DFT results

Formula, Symmetry, Method, Remark, Formation energy [eV/atom]
Sr2Mg3CdIn2Sn2, C2, PET-OMAD-S (machine-learned potential), -, -0.4
AlGaAsSb, Cc, DFT (PBEsol), -, -0.2
monoclinic InGeS3, "C2/m, #12", SG4, doubtful: it includes the strain energy of another functional's geometry, -0.3
tetragonal In2GaSb3, "I-4m2, #119", DFT (PBEsol), -, -0.1